DFT results

Compound; Symmetry; Case; Theory; Remark; Result
Ti4VIn3; I4/mmm; +3% uniaxial strain along [100]; DFT-r2SCAN; -; "density of electronic states g(E) within roughly 0.2 eV on either side of the Fermi level 0.564 states/eV per atom; E_strain 4.912 meV/atom; uniaxial stress σ (positive in tension) 3.130 GPa"
P2Te2S; R-3m; -; r²SCAN+D3(BJ); -; effective mass of electrons 0.10 m_e
CsRbIrCl₄Br₂; I-4m2; +3.6% biaxial (001) strain at constant perpendicular cell length; DFT-r2SCAN; -; magnetic moment per atom 0.11 μ_B/atom
Ta₂OsIr₂NiZn₂; P-4m2; -; DFT (LDA); -; density of electronic states g(E) within roughly 0.2 eV on either side of the Fermi level 0.468 states/eV per atom
V₃Te₄; C2/m; [100]–[010] shear strain: +1.5%; DFT-PBEsol; -; magnetic moment per atom 0.29 μ_B/atom
LiH3O2; C2/m; +1.5% biaxial strain in the (001) plane; r²SCAN-L; doubtful; hole effective mass mh* harmonically averaged over directions 3.626 m_e
Ca₂AlGaN₂; I-4m2; -; DFT-HSE06; doubtful: it includes the strain energy of another functional's geometry; formation enthalpy -0.78 eV/atom
chalcopyrite CuBS₂; -; biaxially strained by +0.8% in the (100) plane; DFT-PBEsol; -; "hole effective mass mh* harmonically averaged over directions 0.606 m_e; E_strain 0.914 meV/atom; average in-plane normal stress (+ tensile, − compressive) 1.431 GPa"